We ran PBEsol on the Ruddlesden-Popper phase Ba4Ti3O10 ((001) film at +2% biaxial strain, space group Fmm2) (remark: not checked against measurements) and found that its energy cost of straining the stress-free cell is 89.9 meV per formula unit and its mean of the two in-plane principal stresses (tension taken as positive) is 2.8 GPa.
We ran PBEsol on perovskite PbTiO3 ((110) film at -2% biaxial strain, space group Pm) (remark: not checked against measurements) and found that its energy cost of straining the stress-free cell is 21.9 meV per formula unit and its mean of the two in-plane principal stresses (tension taken as positive) is -1.8 GPa.
When the Ruddlesden-Popper phase Ba4Hf3O10 ((001) film at 0% biaxial strain, space group I4/mmm) is calculated with r²SCAN+rVV10 (remark: not checked against measurements), the energy cost of straining the stress-free cell is 0.0 meV per formula unit and the mean of the two in-plane principal stresses (tension taken as positive) is 0.0 GPa.